{"formula": "underdense amorphous InGaZnO4 of density 4.75 g/cm³", "case": "O atom (bonded to 1 Ga and 3 Zn at 1.86 to 2.05 Å), quenched structure 2, no defects", "xc": "DFT (r2SCAN)", "remark": "such values missed their lab check; a learned potential made the glass", "quadrupole coupling C_Q of ¹⁷O [MHz]": 1.70, "field-gradient asymmetry η": 0.49}